First-principles data

According to LAK, AgAuIn4 (P4/mmm) (fixed NiAuIn4 cell) has a density of electronic states g(E) within roughly 0.2 eV on either side of the Fermi level of 0.286 states/eV per atom.